| Compound | System | Method | Remark | Co-adsorption energy of both molecules before reaction (negative if bound) [eV] | Reaction energy (from the separated reactants to the separated products) [eV] | Reaction energy (from the separated reactants to the separated products, at the best site found) [eV] | Reaction energy (from the separated reactants to the adsorbed products, before desorption) [eV] | Desorption energy of both gaseous products [eV] |
|---|---|---|---|---|---|---|---|---|
| α-cristobalite SiO2(101) with 4.9 single silanols per nm² | etch step (*NH)SiF2(CH3) + HF(g) + H2O(g) → *NH2 + H2O(g) + SiF3(CH3)(g) (HF breaking the last Si-N back bond, with H2O as the proton's relay), 1.63 nm² cell | HSE06-D3(BJ)//r2SCAN+rVV10 | not checked against measurements | -1.33 | -0.43 | -0.54 | -1.25 | 0.83 |